First-principles data

At the r²SCAN level, the nitrogen vacancy adjacent to germanium replacing silicon (VN–GeSi) in β-Si3N4 (N site in a shell of 3 Si, mean radius 1.73 Å, charge states 0 and -1 with net moments of 1 μB and 0 μB respectively, the -1 state being metastable) shows a mass-weighted structural difference ΔQ = (Σ mi ΔR_i²)^½ between charge states 0 and -1 of 2.46 amu^½ Å and a maximum ionic displacement between the 0 and -1 charge states of 0.24 Å.
According to DD-r2SCAN, iridium replacing gallium (IrGa) in CuAu-type In0.5Ga0.5As (total spin moment of 0 μB in the +2 charge state and 1 μB in the +1 charge state) has a mass-weighted structural difference ΔQ = (Σ mi ΔR_i²)^½ between charge states +2 and +1 of 2.78 amu^½ Å and a maximum ionic displacement between the +2 and +1 charge states of 0.11 Å.
According to HSE06, mercury replacing hafnium (HgHf) in monoclinic HfO2 [P21/c] (total spin moment of 0 μB in the 0 charge state and 1 μB in the -1 charge state) has a mass-weighted structural difference ΔQ = (Σ mi ΔR_i²)^½ between charge states 0 and -1 of 6.10 amu^½ Å and a maximum ionic displacement between the 0 and -1 charge states of 0.89 Å.
At the DD-r2SCAN level, an interstitial hydrogen atom adjacent to an interstitial hydrogen atom (H_i–H_i) in alpha-quartz SiO2 (total spin moment of 1 μB in the -1 charge state and 0 μB in the -2 charge state) (remark: one charge is never the lowest (negative U); the pair isn't bound at some charges) shows a mass-weighted structural difference ΔQ = (Σ mi ΔR_i²)^½ between charge states -1 and -2 of 4.93 amu^½ Å and a maximum ionic displacement between the -1 and -2 charge states of 0.89 Å.
At the HISS level, an oxygen divacancy (VO–VO) in InGaZnO4 [P2/m] (ordered-cation model, O site with local environment In×3, Zn×1, mean 2.12 Å, and O site with local environment In×3, Zn×1, mean 2.12 Å, N↑ − N↓ equivalent to 1 μB at q = +1 and 0 μB at q = 0, q = 0 not in its lowest-energy configuration but a metastable one) (remark: one charge is never the lowest (negative U)) shows a mass-weighted structural difference ΔQ = (Σ mi ΔR_i²)^½ between charge states +1 and 0 of 7.40 amu^½ Å and a maximum ionic displacement between the +1 and 0 charge states of 0.49 Å.
At the HSE06 level, hydrogen interstitial near the interface between monoclinic HfO2(001) and amorphous SiO2 (1.5 Å from interface 1 in a-SiO2, bonded to 1 O for q = +1 and to 1 Hf + 1 Si for q = -1) (remark: one site in one model; this method missed its lab check; includes rebonding) shows a mass-weighted atomic displacement on charge capture or emission, ΔQ (+1/-1) of 10.8 amu^½ Å.
At the r²SCAN level, potassium replacing gallium (KGa) in GaN (total spin moment of 1 μB in the -1 charge state and 0 μB in the -2 charge state) shows a mass-weighted structural difference ΔQ = (Σ mi ΔR_i²)^½ between charge states -1 and -2 of 2.06 amu^½ Å and a maximum ionic displacement between the -1 and -2 charge states of 0.19 Å.
According to HSE06, the nitrogen–vacancy pair (VSi–NSi) in Si (total spin moment of 1 μB in the 0 charge state and 0 μB in the -1 charge state) (remark: the spin is unsure) has a mass-weighted structural difference ΔQ = (Σ mi ΔR_i²)^½ between charge states 0 and -1 of 4.15 amu^½ Å and a maximum ionic displacement between the 0 and -1 charge states of 0.42 Å.
At the r²SCAN level, an interstitial iridium atom (Ir_i) in 4H-SiC [P63mc] (spin state with total moment 1 μB for defect charge +2 and 0 μB for defect charge +1, metastable form of the defect at charge +1) (remark: one charge is never the lowest (negative U)) shows a mass-weighted structural difference ΔQ = (Σ mi ΔR_i²)^½ between charge states +2 and +1 of 3.53 amu^½ Å and a maximum ionic displacement between the +2 and +1 charge states of 0.21 Å.
According to HSE06, interstitial H near the interface of amorphous HfO2 on amorphous InGaZn4O7 (1.6 Å into the amorphous InGaZn4O7 from interface 2, bonded to 1 O at charge +1, bonded to 1 Hf + 2 Zn at charge -1) (remark: one site in one model; one charge is only metastable; its depth differs with its charge; this method missed its lab check; includes rebonding) has a mass-weighted atomic displacement on charge capture or emission, ΔQ (+1/-1) of 11.8 amu^½ Å.
At the HISS level, sulfur replacing oxygen (SO) in monoclinic ZrO2 [P21/c] (O site in a shell of 3 Zr, mean radius 2.09 Å, charge states +5 and +4 with net moments of 1 μB and 0 μB respectively, the +4 state being metastable) (remark: it has rearranged away from the named sites; one charge is never the lowest (negative U); an unsure charge correction) shows a mass-weighted structural difference ΔQ = (Σ mi ΔR_i²)^½ between charge states +5 and +4 of 2.38 amu^½ Å and a maximum ionic displacement between the +5 and +4 charge states of 0.15 Å.
At the HSE06 level, phosphorus replacing oxygen (PO) in α-Al2O3 (total spin moment of 1 μB in the 0 charge state and 0 μB in the -1 charge state) shows a mass-weighted structural difference ΔQ = (Σ mi ΔR_i²)^½ between charge states 0 and -1 of 1.23 amu^½ Å and a maximum ionic displacement between the 0 and -1 charge states of 0.12 Å.
According to r²SCAN, interstitial Ga in beta-Ga2O3 [C2/m] (net spin 0 μB at charge +3 and 1 μB at charge +2) (remark: one charge is never the lowest (negative U)) has a mass-weighted structural difference ΔQ = (Σ mi ΔR_i²)^½ between charge states +3 and +2 of 2.93 amu^½ Å and a maximum ionic displacement between the +3 and +2 charge states of 0.20 Å.
According to HSE06, the oxygen vacancy (VO) in A-La2O3 (O site surrounded by 6 La atoms averaging 2.73 Å away, m_tot(q = +1) = 1 μB, m_tot(q = 0) = 0 μB) has a mass-weighted structural difference ΔQ = (Σ mi ΔR_i²)^½ between charge states +1 and 0 of 2.12 amu^½ Å and a maximum ionic displacement between the +1 and 0 charge states of 0.08 Å.
At the HSE06 level, an interstitial fluorine atom adjacent to the silicon vacancy (F_i–V_Si) in zinc blende Si0.5Ge0.5 (ordered-alloy cell, N↑ − N↓ equivalent to 0 μB with defect charge +1 and 1 μB with defect charge 0) (remark: the same atoms are lower as another defect) shows a mass-weighted structural difference ΔQ = (Σ mi ΔR_i²)^½ between charge states +1 and 0 of 3.67 amu^½ Å and a maximum ionic displacement between the +1 and 0 charge states of 0.44 Å.
At the HSE06 level, missing O atom near the interface of amorphous HfO2 with amorphous InGa3Zn2O8 (interface 2, depth 1.7 Å into a-InGa3Zn2O8, CN(Ga) = 2, CN(In) = 1, CN(Zn) = 1) (remark: one site in one model; one charge is only metastable; the glass itself may hold the carrier; a nearby site is lower; a lower state of another sort isn't counted; includes a wider rearrangement of the stack; not converged with the cell's size; a lower structure may be missing; this method missed its lab check; includes rebonding) shows a mass-weighted atomic displacement on charge capture or emission, ΔQ (+2/0) of 30.2 amu^½ Å.
According to HSE06, V_O near the a-Al2O3/bixbyite-In2O3(001) interface (interface 1, depth 1.9 Å into a-Al2O3, 3 aluminum neighbors) (remark: one site in one model; one charge is only metastable; includes a wider rearrangement of the stack; not converged with the cell's size; a lower structure may be missing; this method missed its lab check; includes rebonding) has a mass-weighted atomic displacement on charge capture or emission, ΔQ (+2/0) of 17.5 amu^½ Å.
At the HSE06 level, interstitial H near the interface of SiO2 on Si(001) under 1.5% biaxial tension (amorphous SiO2 layer, 5.5 Å away from interface 1, bonded to 1 oxygen when the charge is +1 and to 1 silicon when it is -1) (remark: one site in one model; this method missed its lab check; includes rebonding) shows a mass-weighted atomic displacement on charge capture or emission, ΔQ (+1/-1) of 8.4 amu^½ Å.
According to DD-r2SCAN, phosphorus replacing oxygen (PO) in MgO (total spin moment of 0 μB in the +3 charge state and 1 μB in the +2 charge state) (remark: it has rearranged away from the named sites; one charge is never the lowest (negative U)) has a mass-weighted structural difference ΔQ = (Σ mi ΔR_i²)^½ between charge states +3 and +2 of 9.15 amu^½ Å and a maximum ionic displacement between the +3 and +2 charge states of 1.16 Å.
At the HSE06 level, an oxygen divacancy (VO–VO) in ZnO (total spin moment of 1 μB in the +3 charge state and 0 μB in the +2 charge state) (remark: one charge is never the lowest (negative U); the pair isn't bound at some charges) shows a mass-weighted structural difference ΔQ = (Σ mi ΔR_i²)^½ between charge states +3 and +2 of 5.73 amu^½ Å and a maximum ionic displacement between the +3 and +2 charge states of 0.43 Å.
According to HSE06, missing O atom near the interface of amorphous HfO2 with amorphous In3GaZn2O8 (interface 2, depth 4.3 Å into a-HfO2, 3 hafnium neighbors) (remark: one site in one model; one charge is only metastable; a lower structure may be missing; this method missed its lab check; includes rebonding) has a mass-weighted atomic displacement on charge capture or emission, ΔQ (+2/0) of 24.9 amu^½ Å.